According to BEEF-vdW on rescaled rev-vdW-DF2 geometries, diffusion of subsurface H toward the Al/Ru-terminated RuAl(110) surface (H adlayer at 10.5 at./nm² (8 at./cell), only the most weakly held atom starting below the surface, from its energetically preferred site within a depth of 2.15 Å to its preferred surface site) (remark: not checked against measurements) has an overall activation energy (no ZPE) of 0.06 eV.
At the r²SCAN molecular dynamics level, a lattice W atom given an initial recoil energy in WS$_2$ (2H phase, one run with a 32.6 eV PKA bonded to 6 S atoms, 150-atom cell at 0 K, r2SCAN+rVV10 lattice constants, PKA launched ~3° off [-1010] and 38° from the vector to a bonded neighbour, aimed 1.5 Å wide of the S atom 1.9 Å in front) (remark: may be off, as a trajectory didn't conserve energy well) shows a PKA displacement at t = 8.88 fs of 0.51 angstrom, a PKA displacement at t = 13.05 fs of 0.73 angstrom, a PKA displacement at t = 20.08 fs of 1.06 angstrom, a PKA displacement at t = 29.52 fs of 1.41 angstrom, a PKA displacement at t = 41.28 fs of 1.70 angstrom and a PKA displacement at t = 66.12 fs of 1.99 angstrom.
At the ωB97M-V//ωB97X-D3(BJ) level, the gas-phase dissociation Fe(CO)4(N2)⁺ → Fe(CO)3(N2)⁺ + CO (remark: not checked against measurements; far from the other functionals; the double hybrid and the other functionals disagree; a ground state's spin is unsure) shows a dissociation energy D_0 of 0.69 eV.
According to r²SCAN with HSE06 band edges, a W atom occupying an Al lattice site in normal spinel MgAl$_2$O$_4$ (growth conditions chosen to minimise the dopant's formation energy, chemical potentials of 0 eV (W) and -3.42 eV (Al) referenced to the elements) (remark: an unsure finite-size correction; not checked against measurements) has a charge-state +3 formation energy (E$_F$ at the VB maximum) of -6.40 eV.
According to DFT-r2SCAN, vacancy-assisted Mn migration in Ni$_2$Al$_3$ in P-3m1 (occupying the Al lattice site, associated with a missing Al atom) (remark: this method missed its lab check; an upper bound) has a diffusion activation energy at constant vacancy concentration of 0.73 eV.
At the RPBE//rev-vdW-DF2 level, the reaction Ir(C2H4)2(acac)* → Ir(CH3C(O)CC(CH3)O)(C2H4)2* + H* on Ir(111) precovered with 2.5 acac per nm² (1.61 nm² cell, acac: acetylacetonate) (remark: the barrier may be far too high, as the path may not begin at the reactant's lowest pose; the reactant is unbound in this method, so this means little) shows an E$_a$ from the adsorbed reactant of 4.44 eV.
According to rev-vdW-DF2//r²SCAN+rVV10, the reaction Hf(HCOO)3* + F* + HCOOH(g) → Hf(HCOO)4* + HF(g) at a top Hf atom (originally bonded to 6 F; already out on the surface, 6.3 Å from its lattice site) on fluorinated monoclinic HfO2(-111), with 18.3 F per nm² (in a rebuilt form of the surface, 1.31 nm² cell) (remark: not checked against measurements; includes a rearrangement of the surface; the last uptake includes an O atom's return to its site; the surface has many rebuilt forms, and lower ones may exist; the surface is metastable, as it has a lower form) has a reaction energy of ligand uptake of -0.31 eV.
At the HSE06 ΔSCF on r²SCAN+rVV10 geometries level, a surface O atom (bonded to H and Hf, and to Zr of the adsorbate; 1.5 Å below the adsorbate-free surface's top heavy atom) beside the adsorbed product of the step O-H* + ZrCl4 → O-ZrCl3* + HCl on am-HfO$_2$ with a surface OH concentration of 6.7 per nm² (surface coverage 0.84 nm⁻²) (remark: its lab check passed, but had no case like this; one small patch, and a learned potential made the glass; the product may have lower forms) shows an O 1s core-level binding energy (CLBE, from the surface's pre-adsorption vacuum level, aligned to one measured peak) of 536.56 eV and a ΔBE(O 1s) vs. the substrate peak of 2.21 eV.
According to DFT-r2SCAN, an In atom (bonded to 5 O; 3.45 Å from the defect) at an O vacancy (charge +2; the missing O was bonded to 1 In and 2 Ga; nearest metals In at 2.4 Å, Ga at 2.4 Å, Zn at 2.7 Å, Zn at 2.8 Å and Zn at 3.0 Å) in amorphous In-Ga-Zn oxide (In:Ga:Zn = 1:2:1) (remark: not checked against measurements; a learned potential made the glass; without the cell's charged background, about 0.2 eV higher per unit of positive charge; with the core hole its sign may differ) has a ΔE$_B$(In 1s, initial state) with respect to the pristine-film In average of -0.18 eV and a defect-induced initial-state shift in the In 1s binding energy of the same atom of -0.14 eV.
According to ωB97M-V//ωB97X-D3(BJ), the gas-phase dissociation Mg(EtCp)F⁻ → Mg(EtCp) + F⁻ (remark: not checked against measurements) has a dissociation energy D_0 of 2.91 eV.
At the r²SCAN + one-dimensional multiphonon theory with HSE06 coupling level, a Pt substitutional adjacent to a Se substitutional in Si (spin state with total moment 1 μB for defect charge +1 and 2 μB for defect charge 0) (remark: the spin is unsure; from an extrapolated curve; other routes probably dominate; such values missed their lab check badly, and real capture can be far faster) shows a σ$_n$(T = 300 K) for direct multiphonon capture of an electron at a defect of charge +1 of 1.8e-15 cm² and a hole-capture cross section of the 0 charge state at 300 K, direct multiphonon process of 7.7e-24 cm².
At the r²SCAN-D4//ωB97X-D3(BJ) level, the gas-phase ligand exchange Ru(acac)2(CO)2 + BH3 → RuH(acac)(CO)2 + BH2OC(CH3)(CHC(CH3)(O)) (acac: acetylacetonate) (remark: not checked against measurements) shows an enthalpy of the singlet transition state for step 2 of 2 relative to the separated reactants at 298 K of -55.2 kJ/mol.